First-principles data

Formula & Space group & System & Method & Remark & Result \\
\hline
Cd diffusion along the Σ5 (310)[001] symmetric tilt grain boundary in fcc Cu & - & - & r²SCAN & this method missed its lab check; may depend on the cell's width & vacancy-mediated migration barrier of substitutional Cd on Cu sites along [001], as an Cd–vacancy pair 1.40 eV; E$_{m}$ of the Cd interstitial/interstitialcy along [001] 1.44 eV \\
amorphous oxide of Ga and Zn in the atomic ratio 1:1 & - & Zn atom (bonded to 4 O; 3.32 Å from the defect) at an O vacancy holding one H (charge -1; as H on metal; the missing O was bonded to 2 Ga and 1 Zn; nearest metals Ga at 1.9 Å, Zn at 1.9 Å, Ga at 2.4 Å, Zn at 3.2 Å and Ga at 3.3 Å) & HSE06 on r²SCAN geometries & such values missed their lab check; a learned potential made the glass; metals trap two of the electrons, and in HSE06 such forms are almost never as stable as charge +1 & ⁶⁷Zn quadrupolar coupling constant C_Q -27.6 MHz \\
ruthenium aluminide & Pm$\bar{3}$m, no. 221 & freestanding 2.95 nm thick membrane with (110) surface orientation, made, 14-atomic-layer slab, ordered N adsorption on the top side at a coverage of 7.9 × 10¹⁴ atoms/cm² & r²SCAN & magnetic here, unlike the bulk, perhaps spuriously & z(N) − z(highest film atom) 1.00 angstrom; d$_{min}$(N_ads–Al) 1.89 angstrom; d$_{min}$(N_ads–Ru) 1.92 angstrom \\
amorphous SiCN:H with a hydrogen content of 39 at.% (simulation cell Si$_{36}$N$_{22}$C$_{28}$H$_{54}$) & - & reaction Si-CH3 + H2 → Si-H + CH4 of one molecule with one Si-CH3 bond, single typical site: bond length 1.87 Å, Si under attack with 1 H and 3 C neighbors, departing C with 3 H and 1 Si neighbors at 105°, 113° and 114° to the bond & transition-state theory on r²SCAN+rVV10 & not checked against measurements; the glass is a bond-switching model; other bonds change too; no tunnelling or back reaction & log10 prefactor (s⁻¹, incl. ZPE term, 900 °C) 9.8 \\
B4 zinc oxide & - & point defect Ti$_{\mathrm{Zn}}$ & DD-RSH-CAM & this method missed its lab check on levels & 0–0 transition energy for hole capture starting from charge state +1 3.56 eV; Franck–Condon relaxation energy on hole trapping by the +1 charge state 1.36 eV; average vibrational quantum for hole capture by a center of charge +1 76 meV; lower bound on the electron–phonon coupling strength (Huang–Rhys S) for hole capture at defect charge +1 17.9; ΔE$_{b}$ (classical, nonradiative hole capture, q = +1) 0.89 eV; photoluminescence peak energy for radiative recombination of a valence-band hole with the defect in charge state +1 2.20 eV \\
Ag$_{2}$LiGe & Fm$\bar{3}$m, no. 225 & (110) single crystal, in-plane transport perpendicular to [1$\bar{1}$0], fully diffuse surface scattering (p = 0) & r²SCAN + a Boltzmann size-effect model & not checked against measurements; its bulk resistivity comes from a calculation that missed its lab check; the phonons aren't converged & resistivity at 295 K for a film thickness of 5 nm 24.4 uOhm cm; resistivity at 295 K for a film thickness of 10 nm 19.0 uOhm cm; resistivity at 295 K for a film thickness of 20 nm 16.1 uOhm cm \\
amorphous SiO2 with 4.1 OH per nm² & - & C atom (in C4H10O2Si; bonded to 3 H and C; one of 2 alike) of the adsorbed product of the step O-H* + O-Si(OEt)3* → (O)2Si(OEt)2* + EtOH (earlier: Si(OEt)4 binds at O-H and loses OEt as EtOH), coverage 0.69 per nm² & r²SCAN+rVV10 & one small patch, and a learned potential made the glass; the surface is metastable, as it has a lower form; the product may have lower forms & carbon–hydrogen bond length 1.09 angstrom; bonded C–C distance 1.51 angstrom; Δz above the uppermost heavy atom of the adsorbate-free surface 2.1 angstrom \\
acid hydrolysis of the Si–N bond of SiF$_{2}$-NH in the SiF$_{2}$NH(SiH$_{2}$NH)$_{2}$ ring (silicon nitride cluster model) with H$_{3}$O⁺ in aqueous solution & - & microsolvated by 3 extra waters, 1 mol/L etchant, associative route & r²SCAN-D4/SMD//B3LYP-D4 & this method missed its lab check; the change with temperature is unreliable; ωB97M-V's Si-N barriers are far below those from measured etch rates & log10 of the per-bond transition state theory rate in s⁻¹ at 80 °C in 1 M etchant 1.7; log10 of the per-bond transition state theory rate in s⁻¹ at 160 °C in 1 M etchant 2.0 \\
Ir/Ru(0001) (single adatom, 1.5% biaxial tensile strain) & - & - & r²SCAN+rVV10 & - & d$_{min}$(adatom–Ru) at the saddle point of the lowest-energy hopping path 2.36 angstrom; elevation above the unadsorbed surface's outermost atom at the activated state of the easiest hop 1.79 angstrom; q$_{Bader}$ at the saddle point of the easiest hop -0.36 e; adatom spin moment magnitude (Hirshfeld) at the lowest-barrier hopping saddle point 0.96 μB \\
bare TiN(100) & - & O atom (bonded to H and C, and to Ti of the surface; donating an H bond to O) of intact adsorbed hexafluoroacetylacetone (enol), coverage 0.86 per nm² & r²SCAN ΔSCF on r²SCAN+rVV10 geometries & not checked against measurements; at best metastable, as a reacted form is lower & core-level O 1s binding-energy shift (relative to O bonded to H and C in gaseous Hhfac, after adding the adsorbate-free surface's work function) -4.24 eV; initial-state part of the O 1s shift (relative to O bonded to H and C in gaseous Hhfac, after adding the adsorbate-free surface's work function) -2.02 eV; final-state (screening) part of the O 1s shift (relative to O bonded to H and C in gaseous Hhfac, after adding the adsorbate-free surface's work function) -2.22 eV \\
gaseous LuMe3 & - & name: trimethyllutetium & ωB97M-V//ωB97X-D3(BJ) & not checked against measurements & vertical ionization energy 8.64 eV; adiabatic ionization energy 8.04 eV; EA_v 0.49 eV; EA_adiab 0.66 eV; anion VDE 0.74 eV \\
bare Si(100), with buckled dimers (p(2×2)) & - & Cl atom (bonded to Si; Cl-Si 2.08 Å; one of 4 alike) of intact adsorbed Si2Cl6, coverage 0.85 per nm² & r²SCAN ΔSCF on r²SCAN+rVV10 geometries & not checked against measurements; at best metastable, as a reacted form is lower & Cl 2p3/2 binding energy shift relative to Cl bonded to Si in gas-phase Si$_{2}$Cl$_{6}$ -2.16 eV; Cl 2p3/2 initial-state shift vs. Si-bound Cl in Si$_{2}$Cl$_{6}$(g) -0.39 eV; core-hole screening part of the Cl 2p3/2 CLS relative to Cl bonded to Si in an isolated Si$_{2}$Cl$_{6}$ molecule -1.77 eV \\
HfO$_{2}$/Si(001) stack & - & Hf atom (bonded to 5 O at 2.04 to 2.21 Å and 1 Si at 2.93 Å; 1.9 Å from the defect's centre; 2.5 Å into the amorphous HfO2 from the interface) at an O vacancy (charge 0; 0.9 Å into the amorphous HfO2 from the interface) in a stack & HSE06 & one small model of the interface & ground-state intrinsic atomic orbital (IAO) charge on the hafnium atom 1.49 e \\
bare Mo(110) & - & surface Mo atom (bonded to H and 10 Mo, and to Cl of the adsorbate; level with the adsorbate-free surface's top heavy atom) beside reacted HfCp2Cl2 (split into C10H9ClHf (on Mo), H (on Mo) and Cl (on Mo)), coverage 0.89 per nm² & r²SCAN ΔSCF on r²SCAN+rVV10 geometries & its lab check passed, but had no case like this; other products may be lower & Mo 3d5/2 core-level binding energy (CLBE, Fermi-level reference, aligned to one measured peak) 227.73 eV; Mo 3d5/2 core-level shift with respect to the substrate line -0.17 eV; initial-state part of BE(Mo 3d5/2) − BE(substrate Mo 3d5/2) 0.00 eV; core-hole screening contribution to the Mo 3d5/2 BE shift relative to the substrate signal -0.17 eV \\
Be-doped tetragonal (P42/nmc) HfO$_{2}$ with Be on 3.12% of cation sites and compensating vacancies on 1.56% of O sites & - & fully relaxed, single Hf$_{31}$BeO$_{63}$ SQS & LDA & the same calculation in r2SCAN+rVV10 missed its lab check; the tetragonal cell is distorted, and is tetragonal only on average; the cell is held, and may deform if free & direction-averaged clamped-strain static permittivity 33.2; smallest principal static relative permittivity, strain-clamped 20.5; intermediate principal component of the static permittivity tensor (clamped) 34.7; largest eigenvalue of the static dielectric tensor at fixed strain 44.3 \\
CH$_{2}$NC(a) → CH$_{2}$(a) + CN(a) at the Si-terminated CoSi$_{2}$(111) surface & - & - & harmonic transition-state theory on RPBE//rev-vdW-DF2 & - & log10(k$_{f}$/s⁻¹) at 200 °C 3.0; log10(k$_{f}$/s⁻¹) at 300 °C 4.9; log10(k$_{f}$/s⁻¹) at 400 °C 6.2; log10 of the reverse rate constant in s⁻¹ at 300 °C, per site at unit coverages 3.0 \\
Au ad-cluster of 6 atoms on Ti(0001) & - & unreacted with the surface & PBEsol & the same calculation in r2SCAN+rVV10 missed its lab check; the program warned about an electronic state; the slab's magnetism may be an artefact & energy of the heaped or upright form less the flat-lying form 1.43 eV \\
hafnium nitride & Fm$\bar{3}$m, no. 225 & random substitution of nitrogen by oxygen, concentration 6% on the nitrogen sublattice, 2.9 per 100 sites overall, frozen ions, orientationally averaged & LDA + Kubo-Greenwood on PBEsol geometries & not checked against measurements; the extrapolation to zero broadening is over 20% unsure & ρ$_{res}$ 8.4 uOhm cm; specific residual resistivity of the defects ρ$_{0}$/c 2.9 μΩ cm per % of sites \\
the gas-phase reaction CH3CH2OH + cyclo[OSiH2OSiH2OSiH2] → CH3CH2OSiH2OSiH2OSiH2OH & - & second reactant: a molecular model of a siloxane ring of three Si; surface modeled: silica & ωB97X-D3(BJ) & - & separation in the product of the hydrogen and oxygen atoms whose bond was cleaved 1.91 angstrom; BO_Mayer(H–O) of the broken bond in the product 0.05; new H–O bond length in the product 0.97 angstrom; H-O Mayer BO (bond formed, product) 0.91; new Si–O bond length in the product 1.65 angstrom; Si-O Mayer BO (bond formed, product) 1.09 \\
monoclinic HfO2 & P21/c & interstitial Mo & r²SCAN & the spin is unsure; a lower state may be missing & number of unpaired electrons in the +6 charge state 0.0; number of unpaired electrons in the +5 charge state 1; number of unpaired electrons in the +3 charge state 1; number of unpaired electrons in the +2 charge state 2; number of unpaired electrons in the +1 charge state 1; number of unpaired electrons in the 0 charge state 0.0 \\
the first transition state in the aqueous cleavage of the Si-O bond of Si(OH)3-OSiH3 (a cluster model of SiO2) by HF & - & 6 further explicit waters, etchant at 1 mol/L, associative path; at this point: Si-F forms & ωB97M-V/SMD//B3LYP-D4 & - & Wiberg bond order between the central Si and the leaving O 0.62; central Si atomic charge (IAO) 1.90 e; IAO charge q(O) of the leaving atom -1.02 e; WBI of the forming Si–F bond 0.23 \\
zinc-blende aluminum phosphide & - & point defect W$_{\mathrm{Al}}$, charge state +1, 2 unpaired electrons, free-carrier scattering neglected, defect concentration 1 × 10²⁰ cm⁻³, T = 300 K, RTA & HSE06 (partly with r²SCAN force constants) + T-matrix and Boltzmann transport & the same calculation in r2SCAN missed its lab check on dopants that give free carriers; the defect's scattering is probably a little low; leaves out scattering by the defect's spin or reorientation & upper cutoff frequency for 50% of the cumulative phonon thermal conductivity 4.0 THz; mean free path below which phonons carry 50% of the heat 61 nm \\
non-crystalline InGaZnO$_{4}$ formed by cooling at 270 kelvin per picosecond & - & Zn atom (bonded to 4 O at 1.91 to 2.07 Å), sample 2, generated by quenching, no defect introduced & HSE06 on r²SCAN geometries & such values missed their lab check; a learned potential made the glass; the sign means little, as η is near 1 & ⁶⁷Zn quadrupolar coupling constant C_Q -24.1 MHz \\
the gas-phase reaction GeCl3(NEt2) → GeCl3(NHEt) + C2H4 & - & - & ωB97M(2)//PBE0-D3(BJ) & not checked against measurements & ΔrH(298 K) 78.1 kJ/mol \\